Simulation summary

OH-terminated amorphous SiO2 (4.1 OH nm⁻²), bis(cyclopentadienyl)dihydridomolybdenum adsorbed on a full inhibitor layer of bis(dimethylamino)dimethylsilane (bound by SiMe2(NMe2)2 + H* → SiC4H12N* + C2H7N; 2.1 per nm²), 1.45 nm² slab cell, gas phase at 10 Pa | transition-state theory on ωB97M-V//r²SCAN+rVV10 (remark: not checked against measurements; one patch of a glass that a learned potential made; the slab has a lower form; with estimated vibrations) | base-10 logarithm of the equilibrium fractional coverage of the intact adsorbate at 250 °C, without reactions: -5.2
bare W(110) slab, bis(tert-butylimido)bis(dimethylamido)molybdenum adsorbed on a full inhibitor layer of (dimethylamino)trimethylsilane (bound by SiMe3(NMe2) → SiC5H14N* + ½ H2; 2.0 per nm²), 1.48 nm² slab cell, gas phase at 10 Pa | transition-state theory on rev-vdW-DF2//r²SCAN+rVV10 (remark: not checked against measurements; its electronic state is in doubt; with estimated vibrations) | base-10 logarithm of the equilibrium fractional coverage of the intact adsorbate at 250 °C, without reactions: -11.0